Simulation summary

DFT (PBEsol) run on SnZnTe2, sheet, +3% biaxial strain in its plane (remark: doubtful) finished: electron affinity = 4.68 eV